{"formula": "zinc-blende gallium arsenide", "sg": "F-43m", "case": "missing Ga atom next to B replacing Ga, charge -2, spin 1/2, about Cs symmetry, nucleus: As with 1 B at 2.13 Å and 2 Ga at 2.50 Å, with the most spin", "xc": "HSE06", "quadrupole coupling constant e²qQ/h of ⁷⁵As [MHz]": 82.4, "electric field gradient asymmetry parameter": 0.36, "net spin within the atom's Voronoi cell [electrons]": 0.566, "Ns↑ − Ns↓ in the atom's PAW sphere [electrons]": 0.018, "p-projected spin magnetization within the atom's PAW sphere [electrons]": 0.285, "d contribution to the site's PAW-sphere spin magnetisation [electrons]": -0.001}
{"formula": "tetragonal germanium dioxide", "case": "interstitial H atom next to As replacing Ge, charge +1, spin 1/2, about C1 symmetry, nucleus: As with 6 O at 1.80 to 2.21 Å, part of the defect and with the most spin", "xc": "DD-PBE0 on HSE06 geometries", "remark": "this charge is never the stable one", "quadrupole coupling constant e²qQ/h of ⁷⁵As [MHz]": -49.1, "net spin within the atom's Voronoi cell [electrons]": 0.317}